First-principles data

Task: estimate the r²SCAN+rVV10 result for a (010)-oriented surface of BaSrCrO₄ in P2₁/m, monoclinic (14.4 Å thick film).
Answer: net magnetic moment 0.29 μB per atom

Q: What does DFT (LDA) give for a tungsten substitutional in 2H-elemental silicon (substitution level 1/36) (remark: doubtful: it includes the strain energy of another functional's geometry)?
A: The substitution energy is 4.15 eV.

Task: estimate the DFT (r2SCAN) result for a (100)-oriented surface of Mo₃IrPt₂ in P2/m, monoclinic (9.7 Å thick film).
Answer: mean distance to the nearest neighbour 2.690 Å, distance between the film's outermost nuclei 7.957 Å and shortest distance between two atoms 2.648 Å

Q: What does hybrid DFT (HSE06) give for a (11-20)-oriented surface of lead(II) telluride in P6₃/mmc, hexagonal (11.2 Å thick film)?
A: The computed smallest direct gap is 0.296 eV.
When bulk PbTe (rocksalt, Fm-3m) is measured, the smallest direct gap is 0.32 eV (300 K, direct).